Computed values

With r2SCAN meta-GGA, we obtain for Hf2Ti2V2O13 (Cmm2) an energy of formation of -3.12 eV per atom.